Crystal & Symmetry & Case & Method & Remark & Result \\
\hline
L12 Ni3Ge & - & Rh-for-Ge substitution (RhGe), 1 out of 8 & DFT-HSE06 & - & near-Fermi-level density of states (DOS, window half-width ≈ 0.4 eV) 0.579 states/eV per atom \\
NiAs-type SnCu & - & - & DFT-r2SCAN & - & near-Fermi-level density of states (DOS, window half-width ≈ 0.4 eV) 0.317 states/eV per atom \\
Au4Cu2Zn3 & C2/m & - & vdW-DF3-opt1 & - & near-Fermi-level density of states (DOS, window half-width ≈ 0.4 eV) 0.271 states/eV per atom \\
TaMo3Se6Te2 & P3m1 & - & rVV10 & - & near-Fermi-level density of states (DOS, window half-width ≈ 0.4 eV) 0.282 states/eV per atom; spin polarisation near the Fermi level -1.10 %; highest spin magnetic moment among all atomic sites 0.151 Bohr magnetons \\
MAX-phase Ti2CGe & - & neutral interstitial C (C_i), 32-atom supercell & DFT-PBEsol & - & near-Fermi-level density of states (DOS, window half-width ≈ 0.4 eV) 0.390 states/eV per atom \\
Ti2NbPd8 & P-1 & Cu-for-Pd substitution (CuPd) (site 1 of 4), 1 out of 24 & DFT-HSE06 & - & near-Fermi-level density of states (DOS, window half-width ≈ 0.4 eV) 0.400 states/eV per atom \\
orthorhombic copper germanium selenide & - & Cd-for-Ge substitution (CdGe), 1 out of 5 & HISS & - & near-Fermi-level density of states (DOS, window half-width ≈ 0.4 eV) 0.235 states/eV per atom \\
Y2PtPd3In2 & P3m1 & - & DFT-PBEsol & - & near-Fermi-level density of states (DOS, window half-width ≈ 0.4 eV) 0.541 states/eV per atom \\
NbMo3S8 & Cm & - & rVV10 & - & near-Fermi-level density of states (DOS, window half-width ≈ 0.4 eV) 0.327 states/eV per atom \\
Sr2PdAg & P4/mmm & K-for-Sr substitution (KSr), 1 out of 16 & DFT-r2SCAN & - & near-Fermi-level density of states (DOS, window half-width ≈ 0.4 eV) 0.427 states/eV per atom \\
La2Pt3AgSi4 & P-4m2 & neutral vacancy on the Si sublattice (VSi) (site 1 of 3), 40-atom supercell & MS1 & - & near-Fermi-level density of states (DOS, window half-width ≈ 0.4 eV) 0.457 states/eV per atom \\
Th2Pd2In & P4/mbm & Ga-for-In substitution (GaIn), 1 out of 6 & DFT-r2SCAN & - & near-Fermi-level density of states (DOS, window half-width ≈ 0.4 eV) 0.656 states/eV per atom \\
LaNb2Fe9 & C2/m & Ti-for-Nb substitution (TiNb), 1 out of 6 & BEEF-vdW & doubtful & near-Fermi-level density of states (DOS, window half-width ≈ 0.4 eV) 1.095 states/eV per atom; spin polarisation near the Fermi level -18.22 %; net spin magnetisation per cell 43.05 Bohr magnetons; highest spin magnetic moment among all atomic sites 2.207 Bohr magnetons \\
Fe2Te & P-3m1 & In-for-Fe substitution (InFe) (10-fold site), 1 out of 16 & DFT (LDA) & - & near-Fermi-level density of states (DOS, window half-width ≈ 0.4 eV) 1.054 states/eV per atom; spin polarisation near the Fermi level -22.83 %; net spin magnetisation per cell 34.32 Bohr magnetons; highest spin magnetic moment among all atomic sites 2.462 Bohr magnetons \\
Co7NiCu4 & P3m1 & - & HISS & doubtful: the run may have ended in a false, metastable or unconverged electronic or spin state & near-Fermi-level density of states (DOS, window half-width ≈ 0.4 eV) 0.305 states/eV per atom; spin polarisation near the Fermi level -30.10 %; highest spin magnetic moment among all atomic sites 2.205 Bohr magnetons \\
ordered Zr1.5Ti1.5Au & Pmm2 & - & DFT (LDA) & - & near-Fermi-level density of states (DOS, window half-width ≈ 0.4 eV) 1.133 states/eV per atom \\
MgCe2Cu2 & P4/mbm & Ag substituting for Mg, 1 in 6 & MGGAC & - & near-Fermi-level density of states (DOS, window half-width ≈ 0.4 eV) 1.020 states/eV per atom; spin polarisation near the Fermi level 28.70 % \\
AlB3PAs3 & Pm & neutral P-on-Al antisite, 32-atom cell & DFT-HSE06 & - & near-Fermi-level density of states (DOS, window half-width ≈ 0.4 eV) 0.044 states/eV per atom \\
Ba3Ta2TiO9 & P-3m1 & S-for-O substitution (SO) (next to 2 Ta), 1 out of 27 & DFT-PBEsol & - & near-Fermi-level density of states (DOS, window half-width ≈ 0.4 eV) 0.240 states/eV per atom \\
YHfB4 & P-3m1 & Ti-for-Hf substitution (TiHf), 1 out of 9 & DFT-PBEsol & - & near-Fermi-level density of states (DOS, window half-width ≈ 0.4 eV) 0.230 states/eV per atom \\
Ag3TeS3 & P2_1/m & - & r2SCAN+SOC & - & near-Fermi-level density of states (DOS, window half-width ≈ 0.4 eV) 0.221 states/eV per atom \\
A15 Ta3Sn & - & Bi-for-Ta substitution (BiTa), 1 out of 24 & DFT-r2SCAN & - & near-Fermi-level density of states (DOS, window half-width ≈ 0.4 eV) 0.704 states/eV per atom \\
SrAs3 & C2/m & Si substituting for As (3-fold site), 1 in 48 & DFT-r2SCAN & - & near-Fermi-level density of states (DOS, window half-width ≈ 0.4 eV) 0.089 states/eV per atom \\
Sr3Au4Cu2 & C2/m & neutral interstitial O atom (O_i), 27-atom supercell & r2SCAN+rVV10 & - & near-Fermi-level density of states (DOS, window half-width ≈ 0.4 eV) 0.324 states/eV per atom \\